Computed values

- monoclinic HfO2 (P21/c), N on O's site next to N on O's site, on the O site with 4 Hf neighbours at a mean 2.20 Å and the O site with 4 Hf neighbours at a mean 2.20 Å, net spin 0 μB at charge 0 and 1 μB at charge -1, in a metastable form at charge 0: DD-r2SCAN (remark: one charge is never the lowest (negative U); a lower electronic state was found; the carrier changes its orbital on the way; such barriers missed their lab check, and real ones can be far lower) Marcus capture barrier (electron capture at charge 0) 0.04 eV
- rutile TiO₂ (P4₂/mnm), Cr replacing Ti, spin-polarized, total moment 0 μB at charge state +2 and 1 μB at charge state +1: HISS (remark: a lower electronic state was found; depends on the cell's size; such barriers missed their lab check, and real ones can be far lower) Marcus capture barrier (electron capture at charge +2) 1.12 eV
- wurtzite GaN (P63mc), Li on Ga's site next to interstitial Be, net spin 1 μB at charge +1 and 0 μB at charge 0: DD-r2SCAN (remark: it has rearranged away from the named sites; the same atoms are lower as another defect; from an extrapolated curve; such barriers missed their lab check, and real ones can be far lower) Marcus capture barrier (electron capture at charge +1) 2.32 eV, classical capture barrier from the configuration-coordinate curves (hole capture at charge 0) 0.01 eV, Marcus capture barrier (hole capture at charge 0) 0.01 eV
- zinc-blende GaAs (F-43m), F on As's site, net spin 1 μB at charge +1 and 0 μB at charge 0: r2SCAN meta-GGA (remark: one charge is never the lowest (negative U); it has rearranged away from the named sites; one vibration describes it poorly; from an extrapolated curve; such barriers missed their lab check, and real ones can be far lower) Marcus capture barrier (electron capture at charge +1) 0.01 eV, Marcus capture barrier (hole capture at charge 0) 0.13 eV
- monoclinic ZrO2 (P21/c), C on O's site, on the O site with 3 Zr neighbours at a mean 2.09 Å, net spin 1 μB at charge +5 and 0 μB at charge +4, in a metastable form at charge +5: DD-r2SCAN (remark: it has rearranged away from the named sites; one charge is never the lowest (negative U); one vibration describes it poorly; such barriers missed their lab check, and real ones can be far lower) Marcus capture barrier (electron capture at charge +5) 0.69 eV
- monoclinic Ga₂O₃, P replacing O, on the O site with 4 Ga neighbours at a mean 2.01 Å, and after taking an electron on the O site with 3 Ga neighbours at a mean 1.87 Å, net spin 0 μB at charge +7 and 1 μB at charge +6: HSE06 hybrid DFT (remark: it has rearranged away from the named sites; the same atoms are lower as another defect; one charge is never the lowest (negative U); an unsure charge correction; one vibration describes it poorly; the host also self-traps holes; from an extrapolated curve; such barriers missed their lab check, and real ones can be far lower) Marcus capture barrier (hole capture at charge +6) 0.07 eV
- diamond cubic Si, Cl-As pair (Clᵢ–As_Si), net spin moment: 1 μB for charge +1, 0 μB for charge 0, metastable defect configuration for charge 0: HISS (remark: one charge is never the lowest (negative U); other motions may carry the capture; one vibration describes it poorly; such barriers missed their lab check, and real ones can be far lower) Marcus capture barrier (hole capture at charge 0) 0.55 eV
- α-quartz SiO2 (P3221), C on Si's site next to a vacancy of O, net spin 0 μB at charge -2 and 1 μB at charge -3, in a metastable form at charge -2: r2SCAN meta-GGA (remark: it has rearranged away from the named sites; an unsure charge correction; one vibration describes it poorly; from an extrapolated curve; such barriers missed their lab check, and real ones can be far lower) Marcus capture barrier (electron capture at charge -2) 0.61 eV
- β-Si₃N₄, Tc replacing Si, spin-polarized, total moment 0 μB at charge state -1 and 1 μB at charge state -2: HSE06 hybrid DFT (remark: the carrier changes its orbital on the way; such barriers missed their lab check, and real ones can be far lower) Marcus capture barrier (electron capture at charge -1) 0.01 eV
- 4H-SiC, vacancy-Ge pair (V_C–Ge_Si), hk configuration, Si(h) and C(k) sites, total magnetic moment 1 μ_B for q = +1 and 0 μ_B for q = 0: HSE06 hybrid DFT (remark: such barriers missed their lab check, and real ones can be far lower) Marcus capture barrier (electron capture at charge +1) 0.22 eV, classical capture barrier from the configuration-coordinate curves (hole capture at charge 0) 0.55 eV, Marcus capture barrier (hole capture at charge 0) 0.43 eV
- rock-salt MgO, Mg vacancy, spin-polarized, total moment 3 μB at charge state +1 and 2 μB at charge state 0: DD-r2SCAN (remark: the carrier changes its orbital on the way; such barriers missed their lab check, and real ones can be far lower) Marcus capture barrier (hole capture at charge 0) 0.00 eV
- tetragonal SrTiO₃, Ti vacancy, spin-polarized, total moment 1 μB at charge state -3 and 0 μB at charge state -4: DD-r2SCAN (remark: one charge is never the lowest (negative U); depends on the cell's size; may include a distortion of the host itself; from an extrapolated curve; such barriers missed their lab check, and real ones can be far lower) Marcus capture barrier (electron capture at charge -3) 0.26 eV, classical capture barrier from the configuration-coordinate curves (hole capture at charge -4) 0.10 eV, Marcus capture barrier (hole capture at charge -4) 0.11 eV
- α-Al₂O₃ (R3̄c), Zn replacing Al, spin-polarized, total moment 1 μB at charge state 0 and 0 μB at charge state -1: HISS (remark: the carrier changes its orbital on the way; such barriers missed their lab check, and real ones can be far lower) Marcus capture barrier (hole capture at charge -1) 0.00 eV
- wurtzite AlN (P63mc), Ir on Al's site, net spin 3 μB at charge -1 and 2 μB at charge -2: DD-r2SCAN (remark: the carrier changes its orbital on the way; such barriers missed their lab check, and real ones can be far lower) Marcus capture barrier (electron capture at charge -1) 0.15 eV
- cubic Y₂O₃, Sb replacing Y, at the Y site with 6 O neighbors (average distance 2.28 Å), spin moment 0 μB in the -2 charge state and 1 μB in the -3 charge state: HISS (remark: it has rearranged away from the named sites; one charge is never the lowest (negative U); one vibration describes it poorly; the host also self-traps holes; from an extrapolated curve; such barriers missed their lab check, and real ones can be far lower) Marcus capture barrier (hole capture at charge -3) 2.03 eV